TmTaO4 (P2/c), (010) surface by learned potential, on a structure that it relaxed and DFT didn't -> adsorption energy of OH by a learned potential, on a structure that it relaxed and DFT didn't 2.1 eV